DFT results

[r2SCAN+U+rVV10] BiNi2AlO6 [P4/nmm]: crystal density = 7.01 g/cm3, signed distance to the hull of all other phases (positive above) = 222 meV per atom, density of states at the Fermi energy = 0.28 per eV per atom
[r2SCAN+rVV10] elemental bismuth (Bi) [P6₃mc, No. 186]: crystal density = 9.36 g/cm3, signed distance to the hull of all other phases (positive above) = 34 meV per atom, cohesion energy = 2.49 eV per atom, density of states at the Fermi energy = 0.14 per eV per atom [lab value: Bi (R-3m): cohesive energy = 209.2 kJ/mol (atomization enthalpy at 298 K); Bi (native bismuth, R-3m): density = 9.8 g/cm³]
[DFT-r2SCAN] Nb₆Mn₆BeSi₃As₂ [P6̄, No. 174]: crystal density = 7.17 g/cm3, signed distance to the hull of all other phases (positive above) = -5 meV per atom, cohesion energy = 5.06 eV per atom, density of states at the Fermi energy = 0.57 per eV per atom
[r2SCAN+rVV10] ordered Sn₀.₇₅Ge₀.₂₅Te [Cm, No. 8]: crystal density = 6.33 g/cm3, signed distance to the hull of all other phases (positive above) = 13 meV per atom, cohesion energy = 3.28 eV per atom, density of states at the Fermi energy = 0.01 per eV per atom
[DFT-r2SCAN] FeGaAl [Cm, No. 8]: crystal density = 6.40 g/cm3, signed distance to the hull of all other phases (positive above) = 102 meV per atom, cohesion energy = 3.78 eV per atom, density of states at the Fermi energy = 0.28 per eV per atom
[r2SCAN+rVV10] Nb₃InBi [Cmce, No. 64]: crystal density = 9.14 g/cm3, cohesion energy = 5.15 eV per atom, density of states at the Fermi energy = 0.553 per eV per atom
[DFT-r2SCAN] Ga₄O₃ [R3̄m, No. 166]: crystal density = 5.24 g/cm3, signed distance to the hull of all other phases (positive above) = 261 meV per atom, cohesion energy = 4.10 eV per atom, density of states at the Fermi energy = 0.17 per eV per atom
[DFT-r2SCAN] Hf₂V₅Ni₃ [P2/m, No. 10]: crystal density = 9.33 g/cm3, signed distance to the hull of all other phases (positive above) = 131 meV per atom, cohesion energy = 5.14 eV per atom, density of states at the Fermi energy = 0.96 per eV per atom